DFT results

Q: What does r2SCAN+rVV10 give for the reaction Ru(dmbd)(CO)3 → Ru(dmbd)(CO)2* + CO* (Ru(dmbd)(CO)3 = tricarbonyl(2,3-dimethylbutadiene)ruthenium) at a full inhibitor layer of acetic acid (bound by AcOH → C2H3O2* + ½ H2; 6.7 per nm²), less one molecule per cell, on clean Cu(111) (1.48 nm² cell) (remark: not checked against measurements; a product has no bond to the surface, and might desorb; a surface atom is drawn up, over an unknown barrier)?
A: The reaction energy (from the separated reactants to the adsorbed products) is 0.53 eV.

Q: What does transition-state theory on RPBE//r2SCAN+rVV10 give for the reaction SiHCl3(g) → SiCl3* + H* (dissociative adsorption) at neighbouring atoms of two dimers in one row (bare Si and bare Si) on 2×1 reconstruction of the clean Si(001) surface (2.36 nm² cell) (remark: r2SCAN+rVV10 missed its lab check on barriers; the path was followed in a higher electronic state)?
A: The log10 of the rate of crossing the barrier in s⁻¹ (from the gas at 1 Torr, per free site, 400 °C) is -2.8, the log10 of the rate of crossing the barrier in s⁻¹ (from the gas at 1 Torr, per free site, 600 °C) is -1.8, the log10 of the rate of crossing the barrier in s⁻¹ (from the gas at 1 Torr, per free site, 800 °C) is -1.1 and the log10 of the rate of crossing the barrier in s⁻¹ (from the gas at 1 Torr, per free site, 1000 °C) is -0.6.

Q: What does harmonic transition-state theory on rev-vdW-DF2 give for the H-transfer step from adsorbed CH3C(O)CHC(CH2)O to the Mo(111) surface, CH3C(O)CHC(CH2)O* → CH2C(O)CHC(CH2)O* + H* (remark: this method missed its lab check on barriers)?
A: The log10 of the forward rate constant in s⁻¹ (200 °C) is 11.1, the log10 of the forward rate constant in s⁻¹ (300 °C) is 11.3, the log10 of the forward rate constant in s⁻¹ (400 °C) is 11.5 and the log10 of the backward rate constant in s⁻¹ (300 °C, per site at unit coverages) is 6.8.

Task: estimate the PBEsol ΔSCF on r2SCAN+rVV10 geometries result for an O atom (bonded to C, and to Mg of the surface) of intact adsorbed HCOOH on bare MgO(100) (coverage 0.71 per nm²) (remark: at best metastable, as a reacted form is lower).
Answer: core-level O 1s binding energy (from the vacuum level of the adsorbate-free surface, calibrated to one measured line) 535.21 eV and core-level O 1s binding-energy shift (relative to the substrate's own line) 1.17 eV

Q: What does ωB97M-V//ωB97X-D3(BJ) give for the reaction MoCl(NH2)⁺(g) → Mo(NH2)(g) + Cl⁺(g) (remark: not checked against measurements; a structure keeps a stray imaginary mode)?
A: The dissociation energy at 0 K is 9.77 eV.

Q: What does DFT-HSE06 give for Pb on the In site (PbIn) in monoclinic ordered In0.125Al0.875N [#8] (an ordered alloy) (remark: spin-orbit coupling matters here, and is left out; a charge may not be stable; the host's gap may be too narrow; this method missed its lab check)?
A: The transition level above valence band (+1/0) is 3.51 eV, the transition level below conduction band (+1/0) is 1.04 eV, the transition level above valence band (0/-1) is 3.67 eV and the transition level below conduction band (0/-1) is 0.88 eV.

Q: What does r2SCAN+rVV10 give for a C atom (in C3H9Si; bonded to 3 H and Si, and to Ti of the surface) of reacted SiMe3Cl (split into C3H9Si (on Si and Ti) and Cl (on Ti)) on clean (001) face of TiSi2 in the C54 structure (coverage 0.64 per nm²) (remark: the thin slab distorts; the surface is metastable, as it has a lower form; other products may be lower)?
A: The shortest bond length C-H is 1.09 Å, the longest bond length C-H is 1.10 Å, the bond length C-Si is 1.90 Å, the bond length C-Ti (to the surface) is 2.65 Å and the height above the adsorbate-free surface's top heavy atom is 2.6 Å.

Q: What does r2SCAN+rVV10 give for initially bare W(110), after adsorbing 14.2 H per nm² (0.85 nm² cell) (remark: from a provisional projection)?
A: The mean ICOHP of the intact back bonds to W before the modification (surface W bonded to 3 H of the added atoms) is -2.60 eV and the mean ICOHP of the intact back bonds to W after the modification (surface W bonded to 3 H of the added atoms) is -2.33 eV.

Q: What does B3LYP-D4/C-PCM give for the first transition state in the aqueous cleavage of the Si-O bond of SiF3-OPO(OH)2 (a cluster model of phosphosilicate glass) by water (3 further explicit waters, in pure water, associative path; at this point: Si-O forms)?
A: The Si-O distance (bond to the leaving group) is 1.607 Å, the magnitude of the imaginary frequency is 86 cm-1, the Si-O distance (forming bond) is 2.371 Å and the angle between the forming bond and the bond to the leaving group is 80 degrees.

Q: What does DFT-r2SCAN give for a Ga atom (bonded to 5 O; 2.96 Å from the defect) at an O vacancy (charge +2; the missing O was bonded to 3 In; nearest metals In at 1.9 Å, In at 2.3 Å, In at 2.3 Å, Ga at 3.0 Å and Ga at 3.5 Å) in amorphous InGaZnO4 cooled from the melt at 3 K/ps (remark: not checked against measurements; a learned potential made the glass; without the cell's charged background, about 0.2 eV higher per unit of positive charge; with the core hole its sign may differ)?
A: The initial-state Ga 1s binding-energy shift (relative to its element's mean in the defect-free film) is 0.24 eV and the initial-state Ga 1s binding-energy shift (relative to the same atom without the defect) is 0.36 eV.

Task: estimate the HSE06 on r2SCAN+rVV10 geometries result for lithium and vanadium co-doped AlN, hexagonal BN-like polymorph with planarity enforced, 16.7% and 16.7% of cation sites respectively (stress-free, one quasi-random Al32Li8V8N48 cell) (remark: not checked against measurements; an electronic state is unsure).
Answer: highest filled level relative to the wurtzite phase's (aligned at the anions) -0.28 eV and lowest empty level relative to the wurtzite phase's (aligned at the anions) -0.13 eV

Task: estimate the PBE0-D3(BJ)/SMD//B3LYP-D4 with 12 explicit outer waters result for the aqueous equilibrium [ZrF2(OH)2(H2O)2] + HF + H2O ⇌ [ZrF3(OH)(H2O)4] (remark: not checked against measurements, and ωB97M-V/SMD's mean absolute error on binding constants is 1.8 log units).
Answer: log10 of the equilibrium constant at 25 °C 2.0